When Ag substituting for Ti (Ag_Ti) in rutile (TiO2) (charge -2, spin 1/2, about C2h symmetry, nucleus: Ti with 6 O at 1.85 to 2.00 Å, 3.58 Å from the atom with the most spin, mean of 4 alike) is calculated with PBEsol on HSE06 geometries (remark: not checked against measurements), the ⁴⁷Ti quadrupolar coupling constant is -28.8 MHz.

We ran PBEsol on HSE06 geometries on C substituting for O paired with Ti substituting for Hf (C_O–Ti_Hf) in HfO2 in Pca21 (charge -1, spin 1/2, on the O site with 3 Hf at a mean 2.10 Å, about C1 symmetry, nucleus: Ti with 1 C at 1.89 Å and 6 O at 2.07 to 2.38 Å, part of the defect, 1.89 Å from the atom with the most spin) (remark: not checked against measurements; this charge is never the stable one; the electron may be partly the host's own) and found that its ⁴⁷Ti quadrupolar coupling constant is -54.7 MHz.

We ran HSE on C substituting for O paired with Ti substituting for Zr (C_O–Ti_Zr) in baddeleyite (ZrO2) (charge -1, spin 1/2, on the O site with 4 Zr at a mean 2.21 Å, about C1 symmetry, nucleus: Ti with 6 O at 1.91 to 2.42 Å and 1 C at 1.99 Å, part of the defect, 1.99 Å from the atom with the most spin) (remark: not checked against measurements; this charge is never the stable one) and found that its ⁴⁷Ti quadrupolar coupling constant is -52.1 MHz and its η_EFG is 0.57.